* AlCNSi (P3m1), -2.4% biaxial strain in the (0001) plane: DFT-PBEsol (remark: without LO-TO splitting) highest phonon wavenumber at q = 0 (without LO–TO splitting) 844 cm-1
* C4Si3Ti (P3m1), +0.8% uniaxial strain along [0001]: DFT-PBEsol (remark: without LO-TO splitting) highest phonon wavenumber at q = 0 (without LO–TO splitting) 843 cm-1
* GaInRb2S4 (P2/m): optPBE-vdW (remark: without LO-TO splitting) highest phonon wavenumber at q = 0 (without LO–TO splitting) 285 cm-1
* Au2HfPd3 (Cmmm): DFT-r2SCAN (remark: without LO-TO splitting) highest phonon wavenumber at q = 0 (without LO–TO splitting) 172 cm-1